Simulation summary

With ωB97M-V with measured sublimation enthalpies, we obtain for the reaction Ru(hfac)2(CO)2(g) + 6 (CH3)2NNH2(g) → Ru(s) + 6 CH3NCH2(g) + 6 HCN(g) + 6 CO(g) + H2(g) + 12 HF(g) (hfac: hexafluoroacetylacetonate) (remark: this method missed its lab check) an enthalpy change of the reaction at 298 K of 5.65 eV.
With DFT (r2SCAN), we obtain for Pd-doped Σ9 (221)[11̄0] symmetric tilt grain boundary in bcc Mo (substituting on the most open Mo site, one solute atom per 0.89 nm²) (remark: this method missed its lab check) a segregation energy relative to a substitutional site in bulk Mo (negative = favorable segregation) of -0.83 eV.
With rev-vdW-DF2, we obtain for a Mo-site Zr next to a S-site O in an unsupported 2H-MoS₂ monolayer a charge state with the lowest formation energy at midgap E_F of -1 e.
With r2SCAN+rVV10, we obtain for the reaction Y* + 3 F* + 2 pyridine(g) → Y vacancy + YF3(py)2(g) (py = pyridine) at a top Y atom (originally bonded to 3 O and 3 F) on F-terminated bixbyite Y₂O₃(111) (3.1 F nm⁻²) (1.94 nm² cell) (remark: not checked against measurements) a net reaction energy per atom removed of 6.15 eV.
With r2SCAN ΔSCF, we obtain for a Ga atom (with a share of the trapped electrons; neighbours O at 1.86, 1.87 and 1.88 Å; nearest metal Zn at 2.58 Å; 1.71 Å from the defect) at an O vacancy with one H 2.9 Å away (charge -1; as H on metal; the missing O was bonded to 1 Ga and 3 Zn; the metals nearest to the vacant site are Zn at 1.7 Å, Ga at 1.7 Å, Zn at 1.7 Å, Zn at 2.6 Å and Zn at 2.9 Å) in amorphous In-Ga-Zn oxide (In:Ga:Zn = 1:3:6) (remark: not checked against measurements; a learned potential made the glass; metals trap two of the electrons, and in HSE06 such forms are almost never as stable as charge +1; without the cell's charged background, about 0.2 eV higher per unit of positive charge) an E_B(Ga 2p) − ⟨E_B(Ga 2p, defect-free film)⟩ of -0.66 eV.
Calculations on the ligand transfer F* + SiCl3(CH3) → Cl* + SiFCl2(CH3), which hands Cl to a top Si atom (originally bonded to 3 O and 1 F) on amorphous SiO₂ with 4.1 F/nm² (1.45 nm² cell) with HSE06-D3(BJ)//r2SCAN+rVV10 (remark: r2SCAN+rVV10 missed its lab check on barriers; one patch of a glass that a learned potential made; the surface is metastable, as it has a lower form) yield an energy barrier from the adsorbed state of 2.02 eV, an energy of the transition state relative to the isolated reactants of 1.42 eV, a reverse barrier from the adsorbed products of 1.65 eV and an overall barrier including desorption (largest rise from any state to a later one) of 2.02 eV.
With hybrid DFT (HSE06), we obtain for interstitial O near the interface of Al2O3 on As-terminated In0.5Ga0.5As(001) (0.2 Å into the In0.5Ga0.5As from interface 1, the upper As-terminated (001) face of In0.5Ga0.5As against Al2O3, bonded to 1 Al + 1 As at charge +2, bonded to 1 Al + 1 As at charge 0) (remark: one site in one model) a total spin moment in charge state +1 of 1 μB, a minimum bond length at the O atom (O–Al bond), charge state +1 of 1.728 Å, an IAO atomic charge of O for the defect in charge state +1 of -0.84 e and a maximum Hirshfeld spin moment on a single atom (As), charge state +1 of 0.56 μB.
Calculations on randomly placed In atoms on Rh sites in Rh (space group Fm-3m) (12.0 per 100 lattice sites) with DFT (PBEsol) yield a root-mean-square displacement of atoms from their ideal lattice positions of 0.08 Å and a maximum principal strain relative to the perfect crystal at equal volume, in any cell, ±2 percentage points of 0.2 %.
Calculations on Al(N(CH3)2)2(CH3) adsorbed on Al-terminated D023-ZrAl3(110) with optB88-vdW//rev-vdW-DF2 (remark: the same calculation in rev-vdW-DF2 missed its lab check) yield a ΔE_ads (negative for stable adsorption) of -2.84 eV and an energy of formation from Al(s), CH₄(g), NH₃(g) and H₂(g) of 0.78 eV.
With hybrid DFT (HSE06), we obtain for a-InGaZnO (In:Ga:Zn = 5:1:6) with one O atom replaced by Cl (at an O site originally bonded to Ga at 1.87 Å, Zn at 2.02 Å, Zn at 2.10 Å, Zn at 2.14 Å, Fermi level at the conduction band minimum, against ½Cl2 and ½O2) (remark: a learned potential made the glass; not checked against measurements; one site in one model; may include the glass's own relaxation; includes a lasting rearrangement of the glass) a formation energy in charge state +1 of 0.64 eV.
With DFT (r2SCAN), we obtain for an O atom (bonded to 1 In and 2 Ga at 1.87 to 2.17 Å) in amorphous In-Ga oxide (In:Ga = 1:2) (defect-free, quenched sample 8) (remark: such values missed their lab check; a learned potential made the glass) a ¹⁷O quadrupole coupling C_Q (eQV_zz/h) of 3.65 MHz and an EFG asymmetry parameter η of 0.40.
With optB88-vdW//rev-vdW-DF2, we obtain for CHNH₂(ads) → CNH₂(ads) + H(ads) on RuAl(110) with mixed Al/Ru termination (remark: not checked against measurements) a ΔE_r (each adsorbed species calculated separately) of -0.67 eV.